DFT results

| Crystal | Space group | Functional | Result |
|---|---|---|---|
| Cu7Al | Fm-3m | r²SCAN | field gradient Vzz (Al) 0.00 ×10²¹ V/m² |
| C13H14Cl2N2O2RuS | P-1 | r2SCAN+rVV10 | field gradient Vzz (Ru) 12.8 ×10²¹ V/m²; field gradient's asymmetry (Ru) 0.87; quadrupole coupling size (Ru) 142 MHz; highest NQR line (Ru) 38.4 MHz; field gradient Vzz (S) -22.1 ×10²¹ V/m²; field gradient's asymmetry (S) 0.57 |